Simulation summary

Compound  Case  Method  Remark  Binding energy per adsorbed HF relative to the pristine film (negative for favorable binding) [eV]
freestanding ZrO2 membrane with (010) faces and 6 cation layers, derived from the polar oIII polymorph (Pca2_1)  polar axis c, with 2 HF taken up on each face per 27 Å² cell  LDA on r2SCAN+rVV10 geometries  not checked against measurements; the bare film is only metastable  -2.484